{"formula": "Sr2(SO4)F2", "sg": "C2/c", "xc": "r2SCAN", "formation energy [eV per atom]": -3.02}